hydroxylated α-Al2O3(0001), with 15.3 bridging OH per nm², after adsorbing 5.8 HF per nm² (1.37 nm² cell) was studied in r²SCAN+rVV10 (remark: a rebuilt layer, which a real surface needn't reach; from a provisional projection), where its mean H-O ICOHP for added H bonded to 1 O equals -9.20 eV and its mean H-O bond order (ICOBI) for added H bonded to 1 O equals 0.77.
initially clean, siloxane-capped alpha-quartz SiO2(0001) after adsorption of 0.7 × 10¹⁴ HCl molecules/cm² (1.44 nm² cell) was studied in r²SCAN+rVV10 (remark: a rebuilt layer, which a real surface needn't reach; from a provisional projection), where its mean H-O ICOHP for added H bonded to 1 O equals -9.63 eV and its mean H-O bond order (ICOBI) for added H bonded to 1 O equals 0.72.
Within r²SCAN+rVV10, hydroxylated anatase TiO2(001) with 4.7 terminal OH/nm² after adsorption of 4.7 HCl/nm² (1.28 nm² cell) (remark: from a provisional projection) is found to have a mean H-O ICOHP for added H bonded to 1 O of -8.91 eV and a mean H-O bond order (ICOBI) for added H bonded to 1 O of 0.71.
HF/hydroxylated m-HfO2(001), θ(HF) = 1.9 nm⁻², bridging OH before adsorption 7.6 nm⁻² (1.05 nm² cell) was studied in r²SCAN+rVV10 (remark: from a provisional projection), where its mean H-O ICOHP for added H bonded to 1 O equals -9.21 eV and its mean H-O bond order (ICOBI) for added H bonded to 1 O equals 0.78.
Within r²SCAN+rVV10, HF/hydroxylated m-ZrO2(-111), θ(HF) = 4.5 nm⁻², bridging OH before adsorption 4.5 nm⁻² (1.33 nm² cell) (remark: a rebuilt layer, which a real surface needn't reach; from a provisional projection) is found to have a mean H-O ICOHP for added H bonded to 1 O of -9.19 eV and a mean H-O bond order (ICOBI) for added H bonded to 1 O of 0.77.
fluorinated wz-ZnO(0001) (5.6 μ-F/nm²) + 1.8 adsorbed HF/nm² (1.08 nm² cell) was studied in r²SCAN+rVV10 (remark: a rebuilt layer, which a real surface needn't reach; from a provisional projection; the polar slab has an unscreened field), where its mean H-O ICOHP for added H bonded to 1 O equals -9.33 eV and its mean H-O bond order (ICOBI) for added H bonded to 1 O equals 0.80.
Within r²SCAN+rVV10, surface-hydroxylated bixbyite In2O3(111) (3.4 × 10¹⁴ bridging OH/cm²) after HF uptake of 2.3 × 10¹⁴ cm⁻² (1.78 nm² cell) (remark: a rebuilt layer, which a real surface needn't reach; from a provisional projection) is found to have a mean H-O ICOHP for added H bonded to 1 O of -9.12 eV and a mean H-O bond order (ICOBI) for added H bonded to 1 O of 0.75.
initially bare MgO(100), after adsorbing 8.5 HCl per nm² (1.41 nm² cell) was studied in r²SCAN+rVV10 (remark: a rebuilt layer, which a real surface needn't reach; from a provisional projection), where its mean H-O ICOHP for added H bonded to 1 O equals -9.52 eV and its mean H-O bond order (ICOBI) for added H bonded to 1 O equals 0.78.
a rearranged form of hydroxylated hexagonal La2O3(0001), with OH, after adsorbing 6.7 HF per nm² (1.20 nm² cell) was studied in r²SCAN+rVV10 (remark: a rebuilt layer, which a real surface needn't reach; from a provisional projection), where its mean H-O ICOHP for added H bonded to 1 O equals -9.38 eV and its mean H-O bond order (ICOBI) for added H bonded to 1 O equals 0.74.